{"compound": "ScPdP (001) surface", "space_group": "Pnma", "system": "3.7 Å slab", "method": "DFT-HSE06", "ionization potential (IP) [eV]": 3.96}
{"compound": "TlCdSb", "space_group": "Pnma", "system": "(010) surface, 4.9 Å film", "method": "DFT-r2SCAN", "ionization potential (IP) [eV]": 3.99}
{"compound": "KAuBr3", "system": "thin (100)-oriented layer, about 11 Å thick, orientation given in the ordered crystal's axes, with chlorine in place of the outermost bromine", "method": "BLYP+D3(BJ)", "ionization potential (IP) [eV]": 5.24}
{"compound": "MgHgTe2 (110) surface", "space_group": "I-42d", "system": "6.8 Å slab", "method": "HISS", "ionization potential (IP) [eV]": 6.02}
{"compound": "Cu2CdIn2Se5 (010) surface", "space_group": "Cm", "system": "6.2 Å slab", "method": "DFT-r2SCAN", "ionization potential (IP) [eV]": 4.68}
{"compound": "CsScMnBr6 (11-20) surface", "space_group": "P312", "system": "10.2 Å slab", "method": "DFT-r2SCAN", "ionization potential (IP) [eV]": 6.14}
{"compound": "Si5C3 (11-20) surface", "space_group": "P3m1", "system": "6.3 Å slab", "method": "DFT-PBEsol", "ionization potential (IP) [eV]": 4.67}
{"compound": "CdSnO3 (cadmium metastannate)", "space_group": "R3c", "system": "(11-20) surface plane, 5.5 Å slab", "method": "DFT-PBEsol", "ionization potential (IP) [eV]": 6.39}
{"compound": "TiPtSe4", "space_group": "C2/m", "system": "isolated sheet, number of layers: 1", "method": "r2SCAN+rVV10+SOC", "ionization potential (IP) [eV]": 5.45}
{"compound": "In4AlN2As3", "space_group": "R3m", "system": "(11-20) surface, 5.9 Å film", "method": "HSE12", "remark": "doubtful: this k-mesh is coarse for a metal", "ionization potential (IP) [eV]": 5.58}
{"compound": "Mg2CdHgTe4 (11-20) surface", "space_group": "P3m1", "system": "6.9 Å slab", "method": "SOGGA", "ionization potential (IP) [eV]": 5.43}
{"compound": "BiGaO3 (001) surface", "space_group": "P21/c", "system": "7.5 Å slab", "method": "r2SCAN+rVV10", "ionization potential (IP) [eV]": 6.10}
{"compound": "LaScNiS3 (010) surface", "space_group": "P21/m", "system": "3.7 Å slab", "method": "DFT-r2SCAN", "ionization potential (IP) [eV]": 4.15}
{"compound": "CsBeCl3 (110) surface", "space_group": "C2/m", "system": "20.9 Å slab", "method": "r2SCAN+D3(BJ)", "ionization potential (IP) [eV]": 6.77}
{"compound": "Pb2Sn2SSe3 (110) surface", "space_group": "P4mm", "system": "14.9 Å slab", "method": "DFT (LDA)", "ionization potential (IP) [eV]": 4.35}
{"compound": "BeZnS2 (010) surface", "space_group": "Cm", "system": "3.6 Å slab", "method": "DFT-HSE06", "ionization potential (IP) [eV]": 7.14}
{"compound": "Sr2OPo (100) surface", "space_group": "P4/nmm", "system": "9.6 Å slab", "method": "r2SCAN+D3(BJ)", "ionization potential (IP) [eV]": 3.74}
{"compound": "In3NAsSb (010) surface", "space_group": "Cm", "system": "8.2 Å slab", "method": "MS-PBEl", "ionization potential (IP) [eV]": 4.86}
{"compound": "InSbSe3", "system": "neutral Se vacancy (next to 3 In and 3 Sb) in a sheet, 20-atom cell", "method": "DFT-PBEsol", "ionization potential (IP) [eV]": 5.15}
{"compound": "TiSe2 (titanium(IV) selenide)", "space_group": "P-3c1", "system": "isolated sheet, 2 monolayers", "method": "MS1", "ionization potential (IP) [eV]": 5.36}
{"compound": "HgZn4S3Se2 (100) surface", "space_group": "Imm2", "system": "7.9 Å slab", "method": "DFT (LDA)", "ionization potential (IP) [eV]": 5.69}
{"compound": "AgSbS2 (silver antimony disulfide)", "space_group": "Pnma", "system": "(100) surface plane, 9.3 Å slab", "method": "HISS", "ionization potential (IP) [eV]": 6.37}
{"compound": "AgF3 (silver(III) fluoride)", "space_group": "Pnma", "system": "(001) surface plane, 8.4 Å slab", "method": "DFT-HSE06", "ionization potential (IP) [eV]": 9.51}
{"compound": "Fr2MoOCl5 (100) surface", "space_group": "I4mm", "system": "10.9 Å slab", "method": "DFT-HSE06", "ionization potential (IP) [eV]": 6.67}